DFT results

Ti2WMoS8 (space group P3m1), +3.6% shear strain between [1-100] and [11-20]
functional: GFN1-xTB (tight binding)
DOS within ~0.4 eV of EF: 0.388 states/eV per atom
strain energy: 3.620 meV atom⁻¹
stress in shear: 1.877 GPa

molybdenum platinum nickel silicide Mo2Pt4NiSi5 (space group Pm, monoclinic), -2% uniaxial deformation along [001]
functional: r²SCAN
DOS within ~0.4 eV of EF: 0.447 states/eV per atom
strain energy: 3.713 meV atom⁻¹
axial stress under uniaxial loading (tensile positive): -3.970 GPa